Computed values

According to r2SCAN+rVV10, a C atom (in C4F5; bonded to F and 2 C) of reacted hexafluorobutadiene (split into C4F5 (on Co and Si) and F (on Si)) on uncovered (111) face of CoSi2 with a terminal silicon–cobalt–silicon trilayer (coverage 0.91 per nm²) (remark: other products may be lower) has a C-F bond distance of 1.33 Å, a lower end of the C–C bond-length range of 1.34 Å, an upper end of the C–C bond-length range of 1.48 Å and a height relative to the topmost heavy atom of the surface before adsorption of 2.3 Å.

According to r2SCAN+rVV10, a C atom (in C4F6; bonded to 2 F and C, and to Ge of the surface) of reacted hexafluorobutadiene (inserted into a surface Ge-Si bond) on H:Si0.5Ge0.5(100)-(2×1) with both atoms of every dimer singly H-terminated (coverage 0.82 per nm²) (remark: one random arrangement of the alloy; other products may be lower) has a C-F bond distance of 1.37 Å, a C-C bond distance of 1.51 Å, a carbon–germanium bond distance to the surface of 2.04 Å and a height relative to the topmost heavy atom of the surface before adsorption of 2.0 Å.

According to r2SCAN+rVV10, a C atom (bonded to F and 2 C, and to Co of the surface) of intact adsorbed hexafluorobutadiene on bare (0001)-oriented cobalt surface (coverage 1.19 per nm²) has a C-F bond distance of 1.35 Å, a lower end of the C–C bond-length range of 1.43 Å, an upper end of the C–C bond-length range of 1.44 Å, a carbon–cobalt bond distance to the surface of 1.97 Å and a height relative to the topmost heavy atom of the surface before adsorption of 2.2 Å.

At the r2SCAN+rVV10 level, a C atom (bonded to 3 F and C) of gaseous trifluoroacetylacetone (enol) (Htfac) (isolated molecule) shows a C-F bond distance of 1.34 Å and a C-C bond distance of 1.54 Å.

At the r2SCAN+rVV10 level, a C atom (in CF; bonded to F, and to O and Ga of the surface) of reacted CF2 (split into CF (on Ga and O) and F (on Ga and Zn)) on clean amorphous InGaZnO4 surface (coverage 0.86 per nm²) (remark: one small patch, and a learned potential made the glass; other products may be lower) shows a C-F bond distance of 1.32 Å, a carbon–oxygen bond distance to the surface of 1.22 Å, a carbon–gallium bond distance to the surface of 2.04 Å and a height relative to the topmost heavy atom of the surface before adsorption of 0.0 Å.

According to r2SCAN+rVV10, a C atom (bonded to 3 F, and to Rh of the surface) of intact adsorbed CF3 on bare (111)-oriented rhodium surface (coverage 1.01 per nm²) has a C-F bond distance of 1.36 Å, a carbon–rhodium bond distance to the surface of 2.01 Å and a height relative to the topmost heavy atom of the surface before adsorption of 2.1 Å.

According to r2SCAN+rVV10, a C atom (in C4F6, which has no bond to the surface; bonded to 2 F and 2 C; one of 2 alike) of reacted octafluorocyclobutane (split into C4F6 (with no bond to the surface) and 2 × F (on Si)) on Si(100)-p(2×2) (clean, buckled dimers) (coverage 0.85 per nm²) (remark: other products may be lower) has a C-F bond distance of 1.35 Å, a lower end of the C–C bond-length range of 1.50 Å, an upper end of the C–C bond-length range of 1.57 Å and a height relative to the topmost heavy atom of the surface before adsorption of 3.7 Å.

According to r2SCAN+rVV10, a C atom (bonded to F, and to 2 Ru of the surface) of intact adsorbed CF on bare RuAl(110) (coverage 1.00 per nm²) (remark: at best metastable, as a reacted form is lower) has a C-F bond distance of 1.33 Å, a carbon–ruthenium bond distance to the surface of 1.92 Å and a height relative to the topmost heavy atom of the surface before adsorption of 1.3 Å.